{"compound": "indium zinc oxide (amorphous, 1 In per 1 Zn)", "system": "Zn atom (bonded to 4 O; 3.62 Å from the defect) at interstitial H (charge -1; as H on metal; nearest metals In at 1.8 Å, In at 1.9 Å, Zn at 2.9 Å, Zn at 3.0 Å and Zn at 3.2 Å)", "method": "HSE06 on r²SCAN geometries", "remark": "such values missed their lab check; a learned potential made the glass; usually not the lowest form at this charge", "⁶⁷Zn quadrupole coupling constant (C_Q) [MHz]": 19.6}